Calculated properties

| Compound | Space group | Case | Method | Remark | ΔE_sub [eV] |
|---|---|---|---|---|---|
| Ir7Co | Fm-3m | Al substituting for Co, 1 in 4 | DFT-r2SCAN | - | -2.11 |
| AgNCO | No. 11 | substitutional chromium impurity at the silver site, site fraction 1/8 | r²SCAN+rVV10 | - | -0.17 |
| Mg3Pb4S3Se4 | No. 8 | substitutional chlorine impurity at the selenium site (site 4 of 4), site fraction 1/12 | DFT (LDA) | doubtful: it includes the strain energy of another functional's geometry | -0.61 |
| vanadium manganese arsenide VMn2As | No. 225 | substitutional phosphorus impurity at the arsenic site, site fraction 1/8 | DFT (LDA) | doubtful: it includes the strain energy of another functional's geometry | -1.07 |
| V3Ir5 | Amm2 | Ag substituting for Ir (site 2 of 3), 1 in 20 | PET-OMAD-S (machine-learned potential) | - | 1.84 |
| vanadium molybdenum tantalum sulfide VMo2TaS8 | No. 25 | substitutional chromium impurity at the molybdenum site (site 2 of 2), site fraction 1/4 | optB88-vdW | doubtful: it includes the strain energy of another functional's geometry | 0.71 |
| magnesium boride MgB7 | No. 12 | substitutional chlorine impurity at the boron site (site 1 of 5), site fraction 1/56 | DFT (LDA) | doubtful: it includes the strain energy of another functional's geometry | 6.86 |
| lutetium copper lead selenide LuCuPbSe3 | No. 63 | substitutional cadmium impurity at the lutetium site, site fraction 1/6 | PET-OMat-S (machine-learned potential) | - | 3.81 |
| Ca8PtIn2 intermetallic | No. 2 | substitutional tin impurity at the indium site, site fraction 1/6 | DFT-r2SCAN | - | -0.74 |
| Pt2Cu5Zn intermetallic | No. 55 | substitutional manganese impurity at the copper site (site 3 of 3), site fraction 1/20 | PET-OMat-S (machine-learned potential) | - | -0.08 |
| tantalum molybdenum nitride TaMoN | No. 129 | substitutional indium impurity at the molybdenum site, site fraction 1/8 | r²SCAN-L | doubtful: it includes the strain energy of another functional's geometry | 2.45 |
| ZnInAsSe | No. 160 | substitutional gallium impurity at the zinc site, site fraction 1/7 | r²SCAN+D4 | - | 1.26 |